{"compound": "the gas-phase ligand exchange RuHF4 + BH3 → RuH2F3 + BH2F", "method": "PW6B95-D3(BJ)//ωB97X-D3(BJ)", "remark": "not checked against measurements; a species has a lower, rearranged form; a species is a high-lying doublet, not what would really form", "ΔH of reaction at 298 K [kJ/mol]": -61.4}
{"compound": "the gas-phase protolysis ScBr3 + CH3SH → Sc(CH3S)Br2 + HBr", "method": "ωB97M-V//ωB97X-D3(BJ)", "remark": "this method missed its lab check on transition metals' reaction enthalpies", "ΔH of reaction at 298 K [kJ/mol]": 73.7, "reaction free energy ΔG at 100 °C and 1 bar [kJ/mol]": 76.5, "reaction free energy ΔG at 200 °C and 1 bar [kJ/mol]": 77.5, "reaction free energy ΔG at 300 °C and 1 bar [kJ/mol]": 78.4, "reaction free energy ΔG at 400 °C and 1 bar [kJ/mol]": 79.2}
{"compound": "the gas-phase addition OsO4 + HI → OsO3(OH)I", "method": "PW6B95-D3(BJ)//ωB97X-D3(BJ)", "remark": "not checked against measurements", "ΔH of reaction at 298 K [kJ/mol]": 39.4}
{"compound": "homogeneous gas-phase protolytic reaction between SiF2(CH3)2 and HF producing SiF3CH3 and CH4", "method": "PW6B95-D3(BJ)//ωB97X-D3(BJ)", "ΔH of reaction at 298 K [kJ/mol]": -151.7}